DFT results

We ran DFT (PBE) on Ti2MoVSi4 (No. 25) (biaxially strained by -1.5% in the (010) plane) and found that its longest Ti–X distance (X = first-shell neighbor) is 2.894 Å and its ε_zz (z normal to the (010) plane) is 1.037 %.
When TiF2Cl2 (No. 65) (biaxially strained by -1% in the (010) plane) is calculated with r2SCAN+D3(BJ), the longest Ti–X distance (X = first-shell neighbor) is 1.923 Å and the ε_zz (z normal to the (010) plane) is 0.215 %.
We ran DFT (PBEsol) on Ti2NbVO8 (No. 71) (biaxially strained by -2.4% in the (010) plane) and found that its longest Ti–X distance (X = first-shell neighbor) is 1.959 Å and its ε_zz (z normal to the (010) plane) is 0.871 %.
We ran r2SCAN meta-GGA on La3TiAl2O9 (No. 65) (biaxially strained by +1.6% in the (001) plane) and found that its longest Ti–X distance (X = first-shell neighbor) is 2.023 Å and its ε_zz (z normal to the (001) plane) is -1.321 %.
When titania(B) (biaxially strained by +1.2% in the (010) plane) is calculated with DFT (PBEsol), the longest Ti–X distance (X = first-shell neighbor) is 2.157 Å and the ε_zz (z normal to the (010) plane) is -0.959 %.
We ran DFT (PBE) on Hf3TiO8 (No. 21) (biaxially strained by -1% in the (001) plane) and found that its longest Ti–X distance (X = first-shell neighbor) is 2.032 Å and its ε_zz (z normal to the (001) plane) is 1.187 %.
When hafnium titanate (No. 31) (at a pressure of 6 GPa) is calculated with DFT (PBE), the longest Ti–X distance (X = first-shell neighbor) is 2.012 Å and the relative change in volume ΔV/V_0 is -2.678 %.
When TiSi2O6 (C222) (-0.75% biaxial strain in the (001) plane) is calculated with DFT (PBEsol), the longest Ti–X distance (X = first-shell neighbor) is 1.799 Å and the ε_zz (z normal to the (001) plane) is 0.956 %.